Computed values

According to PBEsol, Mn₂Ag₄GaSi (R3̄m) has a net magnetization of 1.02 μB per atom.